We ran DFT (r2SCAN) on ordered chalcopyrite zinc tin phosphide and found that its electron band mass is 0.11 m_e.
We ran DFT (r2SCAN) on trigonal RbLiPbF$_{6}$ [P$\bar{3}$1c] and found that its electron band mass is 1.30 m_e.
When K2PmDySe4 [P2/m] is calculated with r2SCAN+rVV10, the electron band mass is 0.55 m_e.
We ran DFT (r2SCAN) on orthorhombic Ba$_{2}$PoF$_{8}$ [Imm2] and found that its electron band mass is 2.80 m_e.
When orthorhombic ordered Hf$_{0.5}$Zr$_{0.5}$O$_{2}$ [Cmmm] is calculated with DFT (r2SCAN), the electron band mass is 0.97 m_e.
When tetragonal ScSnO$_{2}$F [P4mm] is calculated with DFT (r2SCAN), the electron band mass is 0.38 m_e.
When monoclinic BiBrCl$_{4}$ [C2/c] is calculated with r2SCAN+rVV10, the electron band mass is 1.80 m_e.
When orthorhombic Rb$_{2}$LiGaSb$_{2}$ [Ibam] is calculated with r2SCAN+rVV10, the electron band mass is 0.75 m_e.
When antifluorite magnesium plumbide is calculated with DFT (r2SCAN), the electron band mass is 0.25 m_e. Experiment gives it an electron mass of 0.04 m_e.
We ran DFT (r2SCAN) on monoclinic NaNbF$_{5}$ [C2/c] and found that its electron band mass is 7.40 m_e.
We ran r2SCAN+U+rVV10 on WMo2Br12 [P-31m] and found that its electron band mass is 1.50 m_e.
We ran r2SCAN+rVV10 on trigonal NaAgGa$_{2}$Cl$_{8}$ [P$\bar{3}$] and found that its electron band mass is 0.45 m_e.